Y$_2$TeO$_6$ [I$\bar{4}$2m] by HSE06 => calculated electronic band gap 4.1 eV
Zn$_2$InSb$_2$ [I4/mmm], (110) in-plane biaxial strain of +1.2% by r2SCAN+SOC => calculated electronic band gap 0.0 eV
CTe2 [Cmce], at 0.5 GPa by rVV10 (remark: doubtful: the gap is so narrow that the bands may be crossed or inverted) => calculated electronic band gap 0.1 eV
CH$_3$Cl$_3$Sn [Pnma], external pressure of 6 GPa by DSH => calculated electronic band gap 6.2 eV
NpIr$_2$Si$_2$ [P4/nmm] by HSE06 (remark: not the ground state) => calculated electronic band gap 0.0 eV
TiMoNiGa$_5$ [Pmm2] by WC => calculated electronic band gap 0.0 eV
YIn3B4O12 [R32], at 16 GPa by DD-r2SCANH => calculated electronic band gap 7.4 eV
Ni$_6$TeSe$_7$ [Cm] by HSE06 => calculated electronic band gap 0.0 eV
B-Ta2O5 [C2/c], +1.5% uniaxial strain along [100] by WC => calculated electronic band gap 3.0 eV; vs experimental value: Ta2O5 (phase not stated): band gap 4.0 eV (n-type)
HfZrV6Ge4 [Amm2], -2.4% biaxial strain in the (001) plane by HSE06 => calculated electronic band gap 0.0 eV
Lu$_2$Pt$_2$O$_7$ [Fd$\bar{3}$m], (111) in-plane biaxial strain of -1.2% by HSE06 => calculated electronic band gap 3.3 eV
Ag8Al3Ga3 [Pm], Pm order with 29% unlike pairs by rMS-RPBEl => calculated electronic band gap 0.0 eV
Sc$_4$ZrN$_5$ [I4/m], (100) in-plane biaxial strain of +1% by PBEsol => calculated electronic band gap 0.0 eV
La$_2$S$_2$Se [R$\bar{3}$m] by HSE06+D3(BJ) => calculated electronic band gap 3.3 eV
ZrCo$_3$Ge$_2$Si$_2$ [Pm] by HSE03+SOC => calculated electronic band gap 0.0 eV
Cd$_2$Mg$_3$Te$_5$ [I$\bar{4}$m2] by HSE06 => calculated electronic band gap 2.5 eV
C$_{14}$H$_{24}$Si$_2$ [C2/m], external pressure of 1 GPa by non-SCC DFTB+LJ (tight binding) => calculated electronic band gap 5.5 eV
ZrSn$_2$S$_4$Se$_2$ [C2/m] by rev-vdW-DF2 => calculated electronic band gap 0.2 eV
PF3 [Ama2], at 4 GPa by evGW0@PBEsol => calculated electronic band gap 9.9 eV
CuBSSe [Cc], external pressure of 12 GPa by HSE06 => calculated electronic band gap 2.1 eV
σ-Ni$_2$P$_2$O$_7$ by HSE06 (remark: not the ground state) => calculated electronic band gap 5.1 eV
Na$_3$Ba$_3$Sb$_2$Bi [P$\bar{6}$2m], sheared by +3.6% between the [11$\bar{2}$0] and [0001] axes by HSE06 => calculated electronic band gap 1.3 eV
Rb2K2MgP2 [R-3m] by HSE06 => calculated electronic band gap 1.1 eV
Ti$_2$PSb [P6$_3$/mmc], uniaxially strained by -2% along [11$\bar{2}$0] by HSE06 => calculated electronic band gap 0.0 eV